DFT results

DFT-r2SCAN predicts that TaTiMo3 intermetallic [No. 107] has a mean density of states in a window of roughly ±0.2 eV centred on E_F of 0.864 states/eV per atom, a Drude plasma energy ħω_p averaged over directions of 6.515 eV, a Drude ħω_p (ab-plane component) of 7.036 eV, a c-axis Drude plasma frequency of 5.325 eV, a ρ × λ (directional average) of 7.062 10⁻¹⁶ Ω m² and a ρ_0λ within the basal plane of 6.016 10⁻¹⁶ Ω m². HSE12s gives Ni2AuPb [P4/mmm] a mean density of states in a window of roughly ±0.2 eV centred on E_F of 0.305 states/eV per atom and an average Fermi velocity of 6.885 10⁵ m/s. DFT-PBEsol gives BaSrAuGa [R3m] (on the lattice of BaSrIrGa) a mean density of states in a window of roughly ±0.2 eV centred on E_F of 0.896 states/eV per atom, an average Fermi velocity of 2.723 10⁵ m/s, a Drude plasma energy ħω_p averaged over directions of 2.599 eV, a Drude ħω_p (ab-plane component) of 2.858 eV, a ρ × λ (directional average) of 26.11 10⁻¹⁶ Ω m² and a ρ_0λ within the basal plane of 23.34 10⁻¹⁶ Ω m². optB88-vdW gives InGa2AlP4 [C2/m] (on the lattice of InGa2AlAs4) a mean density of states in a window of roughly ±0.2 eV centred on E_F of 0.378 states/eV per atom. r²SCAN+SOC predicts that YZrIr2Al [I-4m2] (+1.2% uniaxial strain along [001]) has a mean density of states in a window of roughly ±0.2 eV centred on E_F of 0.633 states/eV per atom, an E(ε) − E(0) of 1.212 meV per atom and a stress along the uniaxial loading direction (positive for tension) of 1.663 GPa. DFT-HSE06 predicts that BaAgGaSn2 intermetallic [No. 119] has a mean density of states in a window of roughly ±0.2 eV centred on E_F of 0.259 states/eV per atom. DFT (LDA) gives Mg3Au4Zn [P4/mmm] a mean density of states in a window of roughly ±0.2 eV centred on E_F of 0.278 states/eV per atom. DFT-r2SCAN predicts that RhPtNiAl3 intermetallic [No. 156] (-4.5% biaxial strain in the (0001) plane) has a mean density of states in a window of roughly ±0.2 eV centred on E_F of 0.479 states/eV per atom, a Drude plasma energy ħω_p averaged over directions of 6.179 eV, a Drude ħω_p (ab-plane component) of 6.139 eV, a c-axis Drude plasma frequency of 6.260 eV, a ρ × λ (directional average) of 9.033 10⁻¹⁶ Ω m² and a ρ_0λ within the basal plane of 9.367 10⁻¹⁶ Ω m².